Computed values

indium gallium aluminum sulfide (In₂GaAlS₆) in C2/c, (010) slab, 7.8 Å film | hybrid DFT (HSE06) | mean distance to the nearest neighbour: 2.329 Å | distance between the film's outermost nuclei: 5.479 Å | shortest distance between two atoms: 2.253 Å
Mg3Sc4Ru in P4/mmm, (110) surface, 6.8 Å film | DFT (r2SCAN) | mean distance to the nearest neighbour: 2.949 Å | distance between the film's outermost nuclei: 4.677 Å | shortest distance between two atoms: 2.606 Å
intermetallic CoNi₃Al₃ in Imm2, (010) slab, 8.8 Å film | DFT (r2SCAN) | mean distance to the nearest neighbour: 2.414 Å | distance between the film's outermost nuclei: 7.207 Å | shortest distance between two atoms: 2.349 Å
intermetallic MnNi₃Ga, film with its surfaces parallel to the (110) planes, about 8 Å thick (on the ordered crystal's own axes), with Pd for the outermost Ni | DFT-PBEsol | mean distance to the nearest neighbour: 2.430 Å | height between the outermost atoms: 7.416 Å | distance from a replaced site to the nearest atom of the rest of the film: 2.464 Å
MgIrZn2 in I4/mmm, (100) surface, 3.8 Å film | DFT (r2SCAN) | mean distance to the nearest neighbour: 2.554 Å | distance between the film's outermost nuclei: 3.635 Å | shortest distance between two atoms: 2.545 Å
yttrium bismuth oxide (YBiO₃) in R3̄, (101̄1) slab, 9.8 Å film | hybrid DFT (HSE06) | mean distance to the nearest neighbour: 2.120 Å | distance between the film's outermost nuclei: 8.827 Å | shortest distance between two atoms: 2.055 Å
ordered Hg₀.₆Zn₀.₄Te in I4̄m2, (100) slab, 4.5 Å film | hybrid DFT (HSE06) | mean distance to the nearest neighbour: 2.659 Å | distance between the film's outermost nuclei: 2.836 Å | shortest distance between two atoms: 2.580 Å
intermetallic MgScRhPd in F4̄3m, (110) slab, 11.2 Å film | DFT (r2SCAN) | mean distance to the nearest neighbour: 2.688 Å | distance between the film's outermost nuclei: 9.394 Å | shortest distance between two atoms: 2.576 Å